First-principles data

formula; symmetry; method; colour CIELAB (L*); colour CIELAB (a*); colour CIELAB (b*); colour CIELAB (C*)
InPt2Sc2; P4/mbm; r2SCAN; 79; 4; 8; 9